DFT results

At the r²SCAN level, monoclinic La5O2NS4 [C2/m] shows a hole mass (along b) of 0.84 m_e and a hole mass (along a) of 20 m_e.
According to r²SCAN, orthorhombic MgAlGe [Pnma] has a quadrupole coupling size (Al) of 1.74 MHz, a highest NQR line (Al) of 0.523 MHz, a field gradient Vzz (Ge) of 3.98 ×10²¹ V/m², a field gradient's asymmetry (Ge) of 0.36, a quadrupole coupling size (Ge) of 18.9 MHz and a highest NQR line (Ge) of 3.11 MHz.
At the r²SCAN+rVV10 level, monoclinic Ta2NbTe6 [C2/m] shows a states at the Fermi level of 0.40 per eV per atom.
At the r²SCAN level, rhombohedral SrY2Mg9 [R-3m] shows a mean Bader basin volume (Sr) of 23.5 Å³, a mean Bader basin volume (Y) of 24.1 Å³ and a mean Bader basin volume (Mg) of 26.6 Å³.
According to r²SCAN, Sc6Ni5Rh [Cmmm] has an interband ε2 (3 eV) of 10 and an interband ε2 (5 eV) of 11.
According to r²SCAN, orthorhombic V3Fe2Pt3 [Immm] has a volume of 14 Å³ per atom.
At the r²SCAN level, orthorhombic TiW [Pmmn] shows a states at the Fermi level per eV per atom of its element (Ti 3d) of 1.07 and a states at the Fermi level per eV per atom of its element (W 5d) of 0.57.
At the r²SCAN+rVV10 level, cubic Sr3ZnN [Pm-3m] shows a bulk modulus of 41 GPa.
At the r²SCAN+U level, CeAc2CoO6 [P21/c] shows a volume of 15 Å³ per atom.
At the r²SCAN level, triclinic Tl3TiOF5 [P1] shows an electron mass (at 15° from [1−1−1]) of 4.0 m_e, an electron mass (at 24° from [1−11]) of 12 m_e and an electron mass (at 25° from [11−1]) of 15 m_e.
At the r²SCAN level, orthorhombic La3Si5 [Cmcm] shows an elastic constant (C11) of 143 GPa, an elastic constant (C12) of 46.9 GPa, an elastic constant (C13) of 39.7 GPa, an elastic constant (C22) of 120 GPa, an elastic constant (C23) of 52.8 GPa and an elastic constant (C33) of 162 GPa.
At the r²SCAN level, CaMg2In3 [P63/mmc] shows a bulk modulus of 40 GPa.
At the r²SCAN level, SrGa2SiO6 [C2/c] shows an energy above hull of 60 meV/atom, a cohesive energy of 5.54 eV/atom and a density of 4.29 g/cm³.
At the r²SCAN+rVV10 level, SrAgSbTe3 [P21/m] shows an elastic constant (C46) of -0.4 GPa.
According to r²SCAN, rhombohedral Ti2GaN [R3m] has a quadrupole coupling size (N) of 0.104 MHz and a highest NQR line (N) of 0.078 MHz.
According to r²SCAN+U+rVV10, rhombohedral Tl2MoI6 [R-3] has a states at Fermi level with spin-orbit coupling of 0.69 per eV per atom.
According to r²SCAN, YAuOSe [Cmme] has a hole mass (along b) of 0.12 m_e and a hole mass (along a) of 2.7 m_e.
At the r²SCAN level, Hf2Pd3Cu2 [C2/m] shows a shear modulus of 61.5 GPa, a Young's modulus of 165 GPa, a Poisson ratio of 0.34, a density of 12.3 g/cm³, a hydrostatic bulk modulus of 168 GPa and a universal anisotropy index of 1.6.
According to r²SCAN, tetragonal AuZr2O2 [I4/mmm] has a mean Bader charge (Au) of -1.33 e, a mean Bader charge (Zr) of 2.03 e and a mean Bader charge (O) of -1.37 e.
According to r²SCAN+rVV10, C16H26Cl2CoN2O2 [P-1] has an other spins edge below the valence band top of 0.05 eV and an other spins edge above the conduction band bottom of 1.64 eV.
According to r²SCAN shifted to the HSE06 gap, tetragonal CsNa2CuO2 [I4/mmm] has an onset of direct absorption at 1 per μm of 3.92 eV, a computed onset above band gap of 0.39 eV, an onset of direct absorption at 10 per μm of 4.50 eV, a direct absorption at 589 nm of 0.00 per μm and an efficiency of an ideal solar cell 0.5 μm thick by direct absorption of 0.1 %.
According to r²SCAN, monoclinic Zr3CuGa3 [C2/m] has a plasma frequency of 2.47 eV, a rms Fermi velocity of 2.90 ×10⁵ m/s, a resistivity times mean free path of 25.9 ×10⁻¹⁶ Ω m², a lowest plasma frequency of 2.28 eV, a highest plasma frequency of 2.69 eV and a resistivity times mean free path along best axis of 21.9 ×10⁻¹⁶ Ω m².
At the r²SCAN+rVV10 level, triclinic Cu2Se3O6 [P-1] shows an elastic constant (C45) of -5.5 GPa, an elastic constant (C46) of -2.2 GPa and an elastic constant (C56) of -1.0 GPa.
At the r²SCAN+rVV10 level, rhombohedral Y2SbS [R-3m] shows a unscreened plasma energy of free electrons of 4.10 eV, a least unscreened plasma energy over polarisations of 3.94 eV, a lowest plasmon of 15.77 eV, a sunlight absorbed by an opaque piece of 59 %, a daylight through a 10 nm film of 53 % and a width of hyperbolic range of 0.00 eV.